| Crystal | Symmetry | Method | Remark | Bulk modulus [GPa] |
|---|---|---|---|---|
| HgPb₃SSe₃ | #8 | GGA-PBEsol | - | 34 |
| WC-type zirconium monotelluride | - | r²SCAN | - | 100 |
| Mn2MoN | R-3m | PET-OMat-S (machine-learned potential) | not the ground state | 161 |
| BeNi2Si | P4/mmm | vdW-DF2 | - | 155 |
| HfNb3CN2 | Imm2 | PET-OMAD-S (machine-learned potential) | - | 243 |
| HfAgSi2 | P4/nmm | HSE | - | 129 |
| CuPN2 | I-42d | vdW-DF2 | - | 174 |
| Ni3Co3Ga2 | Pmmm | MACE-MPA-0 (machine-learned potential) | - | 162 |
| MgInLaTeSe₂ | #6 | PET-OMAD-S (machine-learned potential) | - | 18 |
| CdHg3Zn4S8 | P3m1 | r²SCAN | - | 66 |
| MgTa2B6 | P6/mmm | GAM | - | 302 |
| Rh₇Au | #225 | GGA-PBEsol | - | 276 |
| Ga₁₀Ni₂NbTaTi₂ | #139 | GGA-PBEsol | - | 123 |
| ZrTeS₄ | #10 | r²SCAN+D3(BJ) | - | 35 |
| Ni₂PtCoFe₂ | #99 | PET-OMat-S (machine-learned potential) | - | 173 |
| AlCuIr₂ | #123 | PET-OMat-S (machine-learned potential) | - | 226 |
| HgCd₅SSe₅ | #156 | PET-MAD-S 1.6 (machine-learned potential) | - | 49 |
| BaHfN2O8 | P-3 | MACE-MPA-0 (machine-learned potential) | - | 52 |
| ZrTa2SiC4 | P3m1 | r²SCAN | - | 187 |
| Hg₃CdSTe₃ | #38 | GGA-PBEsol | - | 44 |
| NpLi₄O₅ | #87 | SevenNet-0 (machine-learned potential) | - | 82 |
| InTi₄SiC₂ | #187 | PET-OMAD-S (machine-learned potential) | - | 143 |
| Ru3NiGa2 | P-3m1 | PET-OMat-S (machine-learned potential) | - | 206 |
| CuMn₄Hf₅ | #123 | MACE-MPA-0 (machine-learned potential) | - | 123 |